YMo2Fe5Co5 (P-1) by DFT (r2SCAN) => volume 13.3 Å³ per atom
BaZn3Al2 (Cmcm) by Meep, on r2SCAN => contrast of the mask's dense lines 94.3 %, mask's difference in best focus between two pitches 19.0 nm
TiOsBe2 (Fm-3m) by DFT (r2SCAN) => net moment 0.00 μB per atom
CaLaCrVO6 (Pc), element: V by PBEsol+U+V (U and V by linear response) => largest moment of an atom by PBEsol+U+V 2.40 μB
CaTi(BO3)2 (R-3) by Boltzmann equation in r2SCAN => share of the lattice thermal conductivity that is tunnelling between modes at 300 K by the Boltzmann equation in r2SCAN 4.19 %, ratio of the best direction's lattice thermal conductivity to the worst's at 300 K by the Boltzmann equation in r2SCAN 1.68, lattice thermal conductivity in its worst direction at 300 K by the Boltzmann equation in r2SCAN 6.15 W/(m K), mean width of the phonons, as a share of their frequency, at 300 K by the Boltzmann equation in r2SCAN 1.49 %, mean lattice thermal conductivity in r2SCAN at 300 K 8.93 W/(m K)
InSe (P63mc), temperature: 600, bands: hse06, carriers: electrons, doping: 19 by AMSET without the carriers' screening of phonons (r2SCAN's bands fitted to HSE06's, with spin-orbit coupling) => mobility of electrons at 600 K by AMSET 219 cm²/(V s), mobility of electrons at 600 K by AMSET along the second-best axis 197 cm²/(V s), share of polar phonons in the pure crystal's scattering of electrons at 600 K 95 %, rate at which polar phonons scatter electrons in the pure crystal at 600 K 53.0 per ps, mobility with 10¹⁹ electrons per cm³ at 600 K by AMSET 149 cm²/(V s), conductivity with 10¹⁹ electrons per cm³ at 600 K by AMSET 238 S/cm
(110) cubic GaN surface by r2SCAN+rVV10 => ionization potential 5.97 eV [measured: GaN (P63mc): ionisation energy 7.5 eV (p-type; sum of electron affinity and band gap)]
Si2Se (Cmcm) by r2SCAN+D4 => density 3.26 g/cm³, energy above competing phases 53 meV/atom
SnH6S2Cl6 (P321), (10-12) surface by r2SCAN+rVV10 (remark: perhaps lowered by a distortion) => surface energy 0.14 J/m²
BaZnO2 (P3121) by PBEsol, with the gap widened to HSE06's => electronic permittivity with the gap widened to HSE06's 3.7, static permittivity with the gap widened to HSE06's 15.5
B2 TaMo by the bands' velocities (r2SCAN, with PBEsol's spin-orbit correction) => plasma energy in r2SCAN 7.88 eV
CuZn3InS5 (C2221) by DFT (r2SCAN) => volume 20.2 Å³ per atom